DFT (r2SCAN) gives Ir$_3$RuTh$_2$Si$_4$ (P-4m2) an electric field gradient V$_{zz}$ at Ru of 4.37 ×10²¹ V/m².
DFT (r2SCAN) predicts that the 193Ir Mössbauer spectrum of Y2IrSn (P21/m) has a quadrupolar splitting for Ir of -6.28 mm/s, an electric field gradient V$_{zz}$ at Ir of -38.0 ×10²¹ V/m² and an Ir quadrupolar asymmetry parameter η$_Q$ of 0.67.
r2SCAN+rVV10 gives Se2S (P21) an RMS atomic displacement (Se, a axis, 298 K) of 0.155 Å, a root mean square displacement (RMSD) of Se along the crystallographic b axis at 298 K of 0.161 Å, a square root of the c-axis mean-square displacement (MSD) of Se at 298 K of 0.114 Å, an RMS atomic displacement (S, a axis, 298 K) of 0.173 Å, a root mean square displacement (RMSD) of S along the crystallographic b axis at 298 K of 0.155 Å and a square root of the c-axis mean-square displacement (MSD) of S at 298 K of 0.114 Å.
DFT (r2SCAN) predicts that gold-197 Mössbauer spectra of AuPt$_{12}$Mn$_3$ (P4/mmm) has a quadrupolar splitting for Au of 0.39 mm/s, an electric field gradient V$_{zz}$ at Au of 3.71 ×10²¹ V/m² and an Au quadrupolar asymmetry parameter η$_Q$ of 0.00.
HSE06 with spin–orbit coupling predicts that CB electrons in La$_4$Ba$_3$O$_9$ (R3) has a Seebeck coefficient (1e+21 cm⁻³ doping, 300 K) of 8 μV K⁻¹.
DFT (r2SCAN) gives Sc5Mg4Cu (P4/mmm) a molecular-field ordering temperature of 70 K.
r2SCAN+U+rVV10 shifted to the HSE06 gap gives MoKH$_2$Br$_8$ (P-1) an α at 589 nm (direct transitions only) of 14 per μm.
r2SCAN with spin–orbit coupling gives Ba2Mn2As2O (C2/m) a local orbital moment on Mn with [1 0 0.81] as the spin quantisation axis of 0.015 Bohr magnetons and a μ$_{orb}$ of Mn (spins ∥ b) of 0.009 Bohr magnetons.
r2SCAN+rVV10 gives NbAuCs$_2$S$_4$ (Fddd) a magnitude of the Au quadrupole coupling constant of 188 MHz and a highest zero-field quadrupole resonance frequency of the Au nuclei of 94.3 MHz.
HSE06 with spin–orbit coupling predicts that hole transport in Cs2Pb(NO3)2Cl2 (I4_1/amd) has a (PF/τ)_max (300 K) of 6.9 ×10¹⁰ W/(m K² s), a (PF/τ)_max (600 K) of 13 ×10¹⁰ W/(m K² s) and a (PF/τ)_max (900 K) of 19 ×10¹⁰ W/(m K² s).
r2SCAN+rVV10 gives SrBa$_2$As (R3m) an electric field gradient V$_{zz}$ at Sr of 0.57 ×10²¹ V/m², a Sr quadrupolar asymmetry parameter η$_Q$ of 0.00, a magnitude of the Sr quadrupole coupling constant of 4.19 MHz, a highest zero-field quadrupole resonance frequency of the Sr nuclei of 0.698 MHz, an electric field gradient V$_{zz}$ at As of 3.75 ×10²¹ V/m² and an As quadrupolar asymmetry parameter η$_Q$ of 0.00.
DFT (r2SCAN) predicts that a C dopant on a N site neighboring an O-on-N antisite in sinoite (Si$_2$N$_2$O) (remark: C_N–O_N(-1) is lower with its parts further apart) has a metastable charge-state transition level (2-/-) referenced to the VBM of 4.16 eV.
DFT (r2SCAN) gives orthorhombic cadmium(II) sulfate (Cmcm) (T = 300 K) a % of heat-carrying phonon scattering from 4ph processes of 9 and a percentage contribution of tunneling to thermal conductivity of 11.
DFT (r2SCAN) predicts that iridium-193 Mössbauer spectra of Au$_2$IrMg$_5$ (Pbam) has a quadrupolar splitting for Ir of -0.88 mm/s, an electric field gradient V$_{zz}$ at Ir of -5.42 ×10²¹ V/m² and an Ir quadrupolar asymmetry parameter η$_Q$ of 0.54.
DFT (r2SCAN) predicts that NbNiRuRh (Pmmm) has an elastic tensor component C$_{11}$ of 364 GPa, an elastic tensor component C$_{12}$ of 214 GPa, an elastic tensor component C$_{13}$ of 210 GPa, an elastic tensor component C$_{22}$ of 376 GPa, an elastic tensor component C$_{23}$ of 177 GPa and an elastic tensor component C$_{33}$ of 396 GPa.
DFT (r2SCAN) predicts that CoBa$_2$N$_2$ (I4/mmm) has a ΔE to next VB (same spin) of 0.00 eV.
DFT (r2SCAN) predicts that metavariscite-type InPO$_4$·2H$_2$O (at T = 300 K) has a median mean free path of heat-carrying phonons of 22 nm and a median heat-carrier lifetime of 7.5 ps.
r2SCAN with spin–orbit coupling predicts that YCo9Si4 (I4/mcm) has a magnetocrystalline anisotropy coefficient of 0.51 MJ/m³, a MCA energy of 0.060 meV per magnetic atom, a magnetocrystalline anisotropy field μ₀H_A of 1.8 T, a dimensionless magnetic hardness (κ) of 1.15 and a theoretical limit of the magnetic energy product (BH)_max of 96 kJ/m³.
DFT (r2SCAN) gives LaAuGa3 (Cmcm) a magnitude of the Au quadrupole coupling constant of 34.1 MHz and a highest zero-field quadrupole resonance frequency of the Au nuclei of 18.3 MHz.
DFT (r2SCAN) gives AuKP$_2$ (C2/c) an electric field gradient V$_{zz}$ at Au of -72.9 ×10²¹ V/m² and an Au quadrupolar asymmetry parameter η$_Q$ of 0.01.
DFT (r2SCAN) gives gold-197 Mössbauer spectra of AuScY$_2$O (P4/mmm) a quadrupolar splitting for Au of 0.79 mm/s, an electric field gradient V$_{zz}$ at Au of 7.42 ×10²¹ V/m² and an Au quadrupolar asymmetry parameter η$_Q$ of 0.00.
Experiment gives Mn (I-43m) a bulk modulus of 118 GPa (293 K). DFT (r2SCAN) predicts that Mn (Im-3m) has a bulk modulus B$_0$ of 79 GPa.
r2SCAN with spin–orbit coupling gives hole-type charge carriers in AlRh$_5$Sc$_2$B$_2$ (P4/mbm) (remark: The undoped crystal's own electrons and holes change the coefficient by 10 μV/K or more up to 10²¹ per cm³ at 300 K, up to 10²¹ at 600 K and up to 10²¹ at 900 K, and the second set's often at heavier doping and lower temperature too. Those values hang on the overlap, and on giving electrons and holes the same relaxation time. r2SCAN can close a real gap) a Seebeck coefficient (1e+21 cm⁻³ doping, 600 K) of 35 μV K⁻¹.
DFT (r2SCAN) gives AuP3 (Pmmn) an electric field gradient V$_{zz}$ at Au of -7.68 ×10²¹ V/m², an Au quadrupolar asymmetry parameter η$_Q$ of 0.87, a magnitude of the Au quadrupole coupling constant of 102 MHz and a highest zero-field quadrupole resonance frequency of the Au nuclei of 56.8 MHz.